The silicon–yttrium complex (Si_{Hf}–Y_{Hf}) in baddeleyite-type HfO2 was studied in HSE (remark: the host may rearrange around Si_Hf–Y_Hf(+1)), where its association energy (energy released on pairing) for Si_{Hf}• + Y_{Hf}× ⇌ (Si_{Hf}–Y_{Hf})• equals 0.61 eV.